Computed values

EAM (force field) gives Ni$_{3}$PdCo$_{3}$ (I4mm) a modulus of rigidity (Hill average) of 63.96 GPa, a modulus of elasticity (Hill average) of 170.5 GPa, a stiffness matrix element C11 of 275.6 GPa, a stiffness matrix element C12 of 89.79 GPa, a stiffness matrix element C13 of 150.0 GPa and a stiffness matrix element C33 of 201.7 GPa.
HSE06 predicts that the (11$\bar{2}$0) facet of ordered In$_{0.25}$Ga$_{0.75}$P$_{0.25}$As$_{0.75}$ (R3m) (10.1 Å thick) has a theoretical min. direct gap of 1.673 eV.